With DFT (PBEsol), we obtain for MgPb3Sn2Se6 (P3m1, trigonal) ([11-20]–[1-100] shear strain: +5.4%) a strain-induced change in total energy of 6.947 meV atom⁻¹ and a shear stress of 1.560 GPa.

With DFT (PBEsol), we obtain for LaTiNiAs2 (I-4m2) (on the lattice of SrTiNiAs2) a calculated band gap E_g of 0.00 eV.

Calculations on wolframite-type GaTaO4 (P2/c) with MACE-MPA-0 (machine-learned potential) yield a K_0 of 185 GPa.

With HISS, we obtain for TiMnPt2 (I4/mmm, tetragonal) a magnetization M of 1.19 Bohr magnetons per atom.

Calculations on MgScNS (P4/mmm, tetragonal) with r2SCAN meta-GGA yield a directionally averaged hole effective mass (harmonic mean) of 0.365 m_0.

With LAK, we obtain for Re2S2TeSe (Imm2) an energy of mixing ΔE_mix (reference states: ReSTe and ReSSe, both in space group F-43m) of 12.01 meV atom⁻¹.

With MGGAC, we obtain for RbFeF6 (R-3m, rhombohedral) a calculated band gap E_g of 2.14 eV.

With HISS+SOC, we obtain for Al4GeSb2Te (I-42m) an arithmetic mean of the Voigt and Reuss shear moduli of 34.99 GPa, a modulus of elasticity (Hill average) of 87.68 GPa, an elastic tensor component C11 of 91.57 GPa, an elastic tensor component C12 of 42.79 GPa, an elastic tensor component C13 of 42.47 GPa and an elastic tensor component C33 of 93.48 GPa.

Calculations on GaAl2As3 (P3m1) (+2.4% biaxial strain in the (11-20) plane) with DFT-LDA yield a volume per atom of 23.1 A^3/atom.

With PET-OMat-S+D3(BJ) (machine-learned potential), we obtain for AuAlS2 (R-3m, rhombohedral) (remark: without LO-TO splitting) a top zone-centre optical mode of 473 cm⁻¹.

Calculations on Ag2CuTaTe4 (P-42m, tetragonal) (at p = 1.5 GPa) with r2SCAN meta-GGA yield a lowest zone-centre optic mode frequency (negative when imaginary) of 37.80 cm⁻¹, a mean electronic dielectric constant ε_∞ of 7.567 and an orientationally averaged refractive index in the long-wavelength limit of 2.751.

With PET-OMat-S (machine-learned potential), we obtain for Ca6Te2S3Se (C2, monoclinic) a formation enthalpy of -1.92 eV atom⁻¹.

With r2SCAN meta-GGA, we obtain for BaCaPt2O6 (Amm2, orthorhombic) a volume per atom of 12.6 A^3/atom.

Calculations on L12 Pd3Cu with MACE-MPA-0 (machine-learned potential) yield a volume per atom of 14.6 A^3/atom.

Calculations on MoPt2Ag (P4/mmm, tetragonal) with HSE12s (remark: without LO-TO splitting) yield a top zone-centre optical mode of 238 cm⁻¹.

With r2SCAN meta-GGA, we obtain for Hf2AgNi (Amm2) a formation enthalpy of -0.09 eV atom⁻¹.

With DFT (PBEsol), we obtain for Ga3BP4 (Amm2, orthorhombic) (remark: doubtful) a mean electronic dielectric constant ε_∞ of 11.02, a lattice thermal conductivity (κ_xx + κ_yy + κ_zz)/3 at room temperature of 33.18 W m⁻¹ K⁻¹, a κ_l,avg (300 K, no isotope scattering) of 34.68 W m⁻¹ K⁻¹ and an orientationally averaged refractive index in the long-wavelength limit of 3.319.

With DFT (PBEsol), we obtain for Y2GaTe (R-3m) a ρ(300 K) of 37.8 uOhm cm.

With r2SCAN meta-GGA, we obtain for La3CuSnSe7 (P63) (+1.2% biaxial strain in the (0001) plane) (remark: without LO-TO splitting) a top zone-centre optical mode of 263 cm⁻¹.

With vdW-DF3-opt2, we obtain for CaSn2S3 (I4/mmm, tetragonal) (uniaxial [100] strain of +1%) a strain-induced change in total energy of 0.508 meV atom⁻¹ and a stress along the uniaxial loading direction (positive for tension) of 0.740 GPa.

Calculations on SrHg2Al2 (Fmmm, orthorhombic) with DFT (PBEsol) yield a volume per atom of 22.9 A^3/atom.

With PET-OMat-S (machine-learned potential), we obtain for Zn6S5Te (Cm) (-1% uniaxial strain along [010]) a volume per atom of 21.6 A^3/atom.

Calculations on CsScCdCl6 (P312) with PET-MAD-S 1.6 (machine-learned potential) yield a volume per atom of 33.3 A^3/atom.

Calculations on AcSBr (P4/nmm) (+1.2% uniaxial strain along [001]) with r2SCAN meta-GGA yield a volume per atom of 32.4 A^3/atom.